Simulation summary

| Crystal | Symmetry | Case | Method | Result |
|---|---|---|---|---|
| Ti4ZnN2 | Cmcm | neutral Ti on the Zn site (Ti_Zn), 42-atom cell, from the pure elements | DFT-r2SCAN | defect formation energy 2.11 eV |
| Ta2Nb4As3P3 | P1 | Hf dopant on a Nb site (Hf_Nb) (site 3 of 4), 1 in 16 | DFT-r2SCAN | density of states within about 0.4 eV of the Fermi level 0.285 states/eV per atom |
| Co3GaAl2 | P4/mmm | - | MACE-MPA-0 (machine-learned potential) | energy of formation -0.50 eV per atom |
| In4Al3As4Sb3 | Cm | neutral In monovacancy (V_In) (next to 3 As and 1 Sb), 42-atom cell | r2SCAN+D3(BJ) | calculated gap between filled and empty levels 0.000 eV |
| ordered HfTa0.5Nb0.5Ge | Immm | Sc dopant on a Hf site (Sc_Hf), 1 in 10 | DFT-r2SCAN | substitution energy 0.01 eV |
| SrTe3 (100) surface | P-421m | 15.5 Å film | DFT-r2SCAN | ionization potential 5.29 eV |
| Cs3ClBr2 | P-3m1 | - | PET-MAD-S 1.6+D3(BJ) (machine-learned potential) | bulk modulus 13 GPa |
| La5Ag4Al | P4/mmm | (110) surface, 10.6 Å film | HISS | density of states within about 0.2 eV of the Fermi level 0.746 states/eV per atom |